Calculated properties

Compound & System & Functional & Remark & ΔΦBn (mean of top and bottom interfaces, up minus down polarization) [eV] \\
\hline
shorted thin-film capacitor of wurtzite-structured Al0.67Sc0.33N(0001) with Ti-terminated TiN(111) as top and bottom electrodes & 8 cation planes thick, ordered alloy with zigzag chains of the rarer cation, rock-salt TiN strained to fit the film, abrupt single-domain model, with Pt in place of the metal of the electrode's first plane at its top interface & TASK on r2SCAN+rVV10 geometries & not checked against measurements; the electrode is strained by up to 5.6%; an electrode reconstructed & -0.24 \\